| Formula | System | Method | Remark | Summed spin population Σρ(H) [electrons] | Summed spin population Σρ(Hf) [electrons] | Summed spin population Σρ(O) [electrons] | Summed spin population Σρ(Zr) [electrons] |
|---|---|---|---|---|---|---|---|
| m-HfO2 | (Zr_Hf + H_i) complex, charge state 0, total spin 1/2, approximate point group C1 | PBEsol on HSE06 geometries | this charge is never the stable one | 0.01 | 0.29 | 0.33 | 0.37 |